Simulation summary

Task: estimate the r2SCAN ΔSCF on r2SCAN+rVV10 geometries result for a surface O atom (bonded to Ga, and to Ta of the adsorbate; 0.2 Å below the adsorbate-free surface's top heavy atom) beside intact adsorbed TaCl5 on bare a-InGaZnO4 (adsorbed at a surface density of 0.86 × 10¹⁴ per cm²) (remark: its lab check passed, but had no case like this; one small patch, and a learned potential made the glass; partly dissociated, with a bond stretched by over 18%; a bond of the surface opens).
Answer: core-level O 1s binding energy (from the vacuum level of the adsorbate-free surface, calibrated to one measured line) 536.94 eV, core-level O 1s binding-energy shift (relative to the substrate's own line) 0.90 eV, initial-state part of the O 1s shift (relative to the substrate's own line) 0.80 eV and final-state (screening) part of the O 1s shift (relative to the substrate's own line) 0.10 eV

Task: estimate the r2SCAN ΔSCF on r2SCAN+rVV10 geometries result for a surface O atom (bonded to H and 2 Al, and to Ti of the adsorbate; donating 2 H bonds to O; level with the adsorbate-free surface's top heavy atom; O-Al 1.89 to 2.00 Å, O-adsorbate Ti 2.12 Å) beside the adsorbed product of the step O-H* + TiCl4 → O-TiCl3* + HCl on hydroxyl-covered (0001) face of alpha-Al2O3 bearing 15.3 bridged OH groups per square nanometre (adsorbed at a surface density of 0.73 × 10¹⁴ per cm²) (remark: its lab check passed, but had no case like this; the product may have lower forms).
Answer: core-level O 1s binding energy (from the vacuum level of the adsorbate-free surface, calibrated to one measured line) 536.15 eV, core-level O 1s binding-energy shift (relative to the substrate's own line) 1.91 eV, initial-state part of the O 1s shift (relative to the substrate's own line) 1.63 eV and final-state (screening) part of the O 1s shift (relative to the substrate's own line) 0.28 eV